Calculated properties

Ti$_2$MoSi in No. 123 was studied in DFT-r2SCAN, where its interband ε$_2$ at 3 eV equals 25 and its interband ε$_2$ at 5 eV equals 14.

Within DFT-r2SCAN, ScZrAg$_6$ in No. 25 is found to have an interband ε$_2$ at 3 eV of 8.4 and an interband ε$_2$ at 5 eV of 6.8.

Within DFT-r2SCAN, BaRuRhGe$_2$ in No. 119 is found to have an interband ε$_2$ at 3 eV of 13 and an interband ε$_2$ at 5 eV of 5.5.

Ba2AgAs3 in Fmmm was studied in r2SCAN+rVV10, where its interband ε$_2$ at 3 eV equals 11 and its interband ε$_2$ at 5 eV equals 6.5.

BaSr2Au2 in P4/mbm was studied in DFT-r2SCAN, where its interband ε$_2$ at 3 eV equals 6.7 and its interband ε$_2$ at 5 eV equals 4.7.

Mg4TaPt5 in P4/mmm was studied in DFT-r2SCAN, where its interband ε$_2$ at 0.5 eV equals 63, its interband ε$_2$ at 0.75 eV equals 52, its interband ε$_2$ at 1 eV equals 45, its interband ε$_2$ at 1.25 eV equals 35, its interband ε$_2$ at 1.5 eV equals 27 and its interband ε$_2$ at 2 eV equals 16.

Zr$_2$TiIr$_2$In$_3$ in No. 38 was studied in DFT-r2SCAN, where its interband ε$_2$ at 3 eV equals 17 and its interband ε$_2$ at 5 eV equals 11.

LaGa in No. 221 was studied in DFT-r2SCAN, where its interband ε$_2$ at 3 eV equals 11 and its interband ε$_2$ at 5 eV equals 6.5.

Within DFT-r2SCAN, Zr$_2$PdPt in No. 38 is found to have an interband ε$_2$ at 3 eV of 11 and an interband ε$_2$ at 5 eV of 10.

ScNb$_4$S$_8$ in No. 194 was studied in DFT-r2SCAN, where its interband ε$_2$ at 0.5 eV equals 3.3, its interband ε$_2$ at 0.75 eV equals 1.8, its interband ε$_2$ at 1 eV equals 1.9, its interband ε$_2$ at 1.25 eV equals 0.61, its interband ε$_2$ at 1.5 eV equals 3.1 and its interband ε$_2$ at 2 eV equals 9.9.

Ti$_2$RhAu in No. 123 was studied in DFT-r2SCAN, where its interband ε$_2$ at 0.5 eV equals 57, its interband ε$_2$ at 0.75 eV equals 40, its interband ε$_2$ at 1 eV equals 44, its interband ε$_2$ at 1.25 eV equals 38, its interband ε$_2$ at 1.5 eV equals 30 and its interband ε$_2$ at 2 eV equals 18.

Within DFT-r2SCAN, ScNiRhSi$_3$ in No. 139 is found to have an interband ε$_2$ at 0.5 eV of 53, an interband ε$_2$ at 0.75 eV of 37, an interband ε$_2$ at 1 eV of 34, an interband ε$_2$ at 1.25 eV of 22, an interband ε$_2$ at 1.5 eV of 25 and an interband ε$_2$ at 2 eV of 18.

La$_3$Cu$_2$Ga$_7$ in No. 166 was studied in DFT-r2SCAN, where its interband ε$_2$ at 0.5 eV equals 42, its interband ε$_2$ at 0.75 eV equals 36, its interband ε$_2$ at 1 eV equals 44, its interband ε$_2$ at 1.25 eV equals 46, its interband ε$_2$ at 1.5 eV equals 42 and its interband ε$_2$ at 2 eV equals 31.

PrCrGe$_3$ in No. 194 was studied in DFT-r2SCAN, where its interband ε$_2$ at 3 eV equals 21 and its interband ε$_2$ at 5 eV equals 11.

MgSn$_4$ in No. 14 was studied in DFT-r2SCAN, where its interband ε$_2$ at 0.5 eV equals 96, its interband ε$_2$ at 0.75 eV equals 88, its interband ε$_2$ at 1 eV equals 49, its interband ε$_2$ at 1.25 eV equals 34, its interband ε$_2$ at 1.5 eV equals 28 and its interband ε$_2$ at 2 eV equals 27.

Within DFT-r2SCAN, LaRhIr$_2$Al$_4$ in No. 166 is found to have an interband ε$_2$ at 0.5 eV of 37, an interband ε$_2$ at 0.75 eV of 40, an interband ε$_2$ at 1 eV of 33, an interband ε$_2$ at 1.25 eV of 26, an interband ε$_2$ at 1.5 eV of 19 and an interband ε$_2$ at 2 eV of 15.

Within DFT-r2SCAN, CeSmN$_2$ in No. 166 is found to have an interband ε$_2$ at 3 eV of 5.2 and an interband ε$_2$ at 5 eV of 3.5.

Within DFT-r2SCAN, ordered ZrAs$_{0.75}$P$_{0.25}$ in No. 164 is found to have an interband ε$_2$ at 0.5 eV of 48, an interband ε$_2$ at 0.75 eV of 40, an interband ε$_2$ at 1 eV of 34, an interband ε$_2$ at 1.25 eV of 29, an interband ε$_2$ at 1.5 eV of 24 and an interband ε$_2$ at 2 eV of 18.

Within DFT-r2SCAN, Na$_2$HgIn$_3$ in No. 25 is found to have an interband ε$_2$ at 0.5 eV of 28, an interband ε$_2$ at 0.75 eV of 19, an interband ε$_2$ at 1 eV of 20, an interband ε$_2$ at 1.25 eV of 20, an interband ε$_2$ at 1.5 eV of 26 and an interband ε$_2$ at 2 eV of 27.

Within DFT-r2SCAN, YCuIn in No. 51 is found to have an interband ε$_2$ at 3 eV of 13 and an interband ε$_2$ at 5 eV of 5.9.

Within DFT-r2SCAN, 9R Na in R-3m is found to have an interband ε$_2$ at 3 eV of 0.09 and an interband ε$_2$ at 5 eV of 0.03.

Within DFT-r2SCAN, CeFeSiN in P4/nmm is found to have an interband ε$_2$ at 0.5 eV of 29, an interband ε$_2$ at 0.75 eV of 19, an interband ε$_2$ at 1 eV of 15, an interband ε$_2$ at 1.25 eV of 14, an interband ε$_2$ at 1.5 eV of 15 and an interband ε$_2$ at 2 eV of 16.

Within DFT-r2SCAN, BaMgInGa$_2$ in No. 119 is found to have an interband ε$_2$ at 0.5 eV of 24, an interband ε$_2$ at 0.75 eV of 27, an interband ε$_2$ at 1 eV of 27, an interband ε$_2$ at 1.25 eV of 23, an interband ε$_2$ at 1.5 eV of 22 and an interband ε$_2$ at 2 eV of 20.

Nb$_9$Ni$_4$Si in No. 140 was studied in DFT-r2SCAN, where its interband ε$_2$ at 0.5 eV equals 120, its interband ε$_2$ at 0.75 eV equals 101, its interband ε$_2$ at 1 eV equals 70, its interband ε$_2$ at 1.25 eV equals 55, its interband ε$_2$ at 1.5 eV equals 41 and its interband ε$_2$ at 2 eV equals 30.